Crystal	Case	Theory	Remark	Result
reaction Ru(C6H6)(chd)* → Ru(cyclo[CH2CHCHCHCHCH])(C6H6)* + H* on Ru(0001) precovered with 5.0 O per nm²	1.59 nm² cell, chd: 1,3-cyclohexadiene	optB88-vdW//rev-vdW-DF2	the same calculation in rev-vdW-DF2 missed its lab check on clean surfaces' barriers	barrier height from the adsorbed reactant to the transition state 1.31 eV; TS energy shift, covered minus clean surface, gas-referenced 0.23 eV
reaction MoO(acac)2* → MoO(acac)* + acac* on Mo(321)	acac: acetylacetonate	r²SCAN+rVV10//rev-vdW-DF2	the same calculation in rev-vdW-DF2 missed its lab check	barrier height from the adsorbed reactant to the transition state 0.72 eV
the reaction RhF* → Rh* + F* on Rh(111) precovered with 15.9 Si per nm²	1.01 nm² cell	rev-vdW-DF2	this method missed its lab check on clean surfaces' barriers	barrier height from the adsorbed reactant to the transition state 0.21 eV; Ea,rev (from separately adsorbed products) 0.88 eV; TS energy shift, covered minus clean surface, gas-referenced -2.08 eV
the reaction CCHCH2CCCHCHC* → CCHCHCCCH2CC* + H* on Ir(211)	-	optB88-vdW//rev-vdW-DF2	the same calculation in rev-vdW-DF2 missed its lab check	barrier height from the adsorbed reactant to the transition state 0.84 eV
the reaction cyclo[CCHCHCHCHCH]* → CHCHCHCHCHC* on Si-terminated tetragonal MoSi2(112)	-	rev-vdW-DF2	this method missed its lab check; the surface itself rearranges; a much lower path may exist	barrier height from the adsorbed reactant to the transition state 2.30 eV
the reaction WO2(C2H4)Cl* → WO2Cl* + C2H4* on W(110)	-	RPBE//rev-vdW-DF2	-	barrier height from the adsorbed reactant to the transition state 0.84 eV